| formula | theory | remark | result |
|---|---|---|---|
| reaction CH3CH2CH* → CH3CH2C* + H* on Si-terminated ZrSi2(021) (axes c < a < b) | harmonic transition-state theory on optB88-vdW//rev-vdW-DF2 | the same calculation in rev-vdW-DF2 missed its lab check on barriers | log10(kf/s⁻¹) at 200 °C 5.7; log10(kf/s⁻¹) at 300 °C 7.0; log10(kf/s⁻¹) at 400 °C 7.8; log10 of the reverse rate coefficient in s⁻¹ per surface site at 300 °C, for unit coverages of the reacting species 4.1 |
| the reaction CCNC* → C2* + CN* on Al/Co-terminated CoAl(110) | harmonic transition-state theory on r²SCAN+rVV10//rev-vdW-DF2 | the same calculation in rev-vdW-DF2 missed its lab check on barriers; the slab's lower magnetic state isn't used | log10(kf/s⁻¹) at 200 °C 3.8; log10(kf/s⁻¹) at 300 °C 5.3; log10(kf/s⁻¹) at 400 °C 6.4 |
| Ni(CO)₂(ads) → Ni(CO)(ads) + CO(ads) on NiSi₂(111) with Si termination | harmonic transition-state theory on r²SCAN+rVV10//rev-vdW-DF2 | the same calculation in rev-vdW-DF2 missed its lab check on barriers | log10(kf/s⁻¹) at 200 °C 5.4; log10(kf/s⁻¹) at 300 °C 6.6; log10(kf/s⁻¹) at 400 °C 7.4; log10 of the reverse rate coefficient in s⁻¹ per surface site at 300 °C, for unit coverages of the reacting species 9.6 |
| the reaction CHCHC(CHC)CHC* + O* → CCHC(CHC)CHC* + OH* on Ni(111) | harmonic transition-state theory on rev-vdW-DF2 | this method missed its lab check on barriers | lg(kf/s⁻¹) at 200 °C, site-normalised, unit coverages 0.4; lg(kf/s⁻¹) at 300 °C, site-normalised, unit coverages 2.7; lg(kf/s⁻¹) at 400 °C, site-normalised, unit coverages 4.3; log10 of the reverse rate coefficient in s⁻¹ per surface site at 300 °C, for unit coverages of the reacting species 4.3 |
| the reaction RuCl2(CO)3* → RuCl(CO)3* + Cl* on Al-terminated RuAl(100) | harmonic transition-state theory on RPBE//rev-vdW-DF2 | it probably has a faster way to split; no saddle, as the path falls straight to the products | log10(kf/s⁻¹) at 200 °C 10.3; log10(kf/s⁻¹) at 300 °C 10.7; log10(kf/s⁻¹) at 400 °C 11.0; log10 of the reverse rate coefficient in s⁻¹ per surface site at 300 °C, for unit coverages of the reacting species 6.2; log10 of the reaction probability per gas-surface collision at 300 °C 0.0 |
| the reaction cyclo[CH(O)CHCHCHCH]* → CHCHCHCHCHO* on Ru(0001) | harmonic transition-state theory on optB88-vdW//rev-vdW-DF2 | the same calculation in rev-vdW-DF2 missed its lab check on barriers | log10(kf/s⁻¹) at 200 °C 6.2; log10(kf/s⁻¹) at 300 °C 7.4; log10(kf/s⁻¹) at 400 °C 8.3; log10 kb(300 °C) in s⁻¹, backward reaction 2.3 |
| the reaction SiBrI* → SiBr* + I* on Si-terminated hexagonal MoSi2(10-11) | harmonic transition-state theory on rev-vdW-DF2 | this method missed its lab check on barriers; the surface itself rearranges; the saddle has no imaginary mode on a rigid slab; the barrier may be too low, as DFT didn't follow the whole path | log10(kf/s⁻¹) at 200 °C 9.3; log10(kf/s⁻¹) at 300 °C 9.9; log10(kf/s⁻¹) at 400 °C 10.3; log10 of the reverse rate coefficient in s⁻¹ per surface site at 300 °C, for unit coverages of the reacting species 4.8 |
| surface reaction CH₃NCH₂* + O* ⟶ CH₃NCH* + OH* on the Mo(321) slab | harmonic transition-state theory on rev-vdW-DF2 | this method missed its lab check on barriers | lg(kf/s⁻¹) at 200 °C, site-normalised, unit coverages -0.3; lg(kf/s⁻¹) at 300 °C, site-normalised, unit coverages 2.0; lg(kf/s⁻¹) at 400 °C, site-normalised, unit coverages 3.6; log10 of the reverse rate coefficient in s⁻¹ per surface site at 300 °C, for unit coverages of the reacting species 4.2 |
| formation of cyclo[C(CH₂CH₃)CH₂CH₂CHCH]* and H* from cyclo[C(CH₂CH₃)CH₂CH₂CH₂CH]* on the Si termination of IrSi(011) (lattice constants b < a < c) | harmonic transition-state theory on r²SCAN+rVV10//rev-vdW-DF2 | the same calculation in rev-vdW-DF2 missed its lab check on barriers | log10(kf/s⁻¹) at 200 °C 6.7; log10(kf/s⁻¹) at 300 °C 7.9; log10(kf/s⁻¹) at 400 °C 8.7; log10 of the reverse rate coefficient in s⁻¹ per surface site at 300 °C, for unit coverages of the reacting species 2.6; log10 of the reaction probability per gas-surface collision at 300 °C 0.0 |
| SiO* dissociation to O* and Si* on δ-Ni₂Si(100) with Ni termination (indexed with b < a < c) | harmonic transition-state theory on r²SCAN+rVV10//rev-vdW-DF2 | the same calculation in rev-vdW-DF2 missed its lab check on barriers | log10(kf/s⁻¹) at 200 °C 5.0; log10(kf/s⁻¹) at 300 °C 6.4; log10(kf/s⁻¹) at 400 °C 7.4; log10 of the reaction probability per gas-surface collision at 300 °C 0.0 |
| the reaction SiCl2OH* → SiClOH* + Cl* on Ru/Si-terminated CsCl-type RuSi(110) | harmonic transition-state theory on optB88-vdW//rev-vdW-DF2 | the same calculation in rev-vdW-DF2 missed its lab check on barriers | log10(kf/s⁻¹) at 200 °C 6.4; log10(kf/s⁻¹) at 300 °C 7.6; log10(kf/s⁻¹) at 400 °C 8.4; log10 of the reverse rate coefficient in s⁻¹ per surface site at 300 °C, for unit coverages of the reacting species 10.9 |
| the reaction AlClI2* → AlClI* + I* on Al/Sc-terminated Al3Sc(111) | harmonic transition-state theory on r²SCAN+rVV10//rev-vdW-DF2 | the same calculation in rev-vdW-DF2 missed its lab check on barriers | log10(kf/s⁻¹) at 200 °C 11.9; log10(kf/s⁻¹) at 300 °C 12.1; log10(kf/s⁻¹) at 400 °C 12.2; log10 of the reverse rate coefficient in s⁻¹ per surface site at 300 °C, for unit coverages of the reacting species 10.3; log10 of the reaction probability per gas-surface collision at 300 °C 0.0 |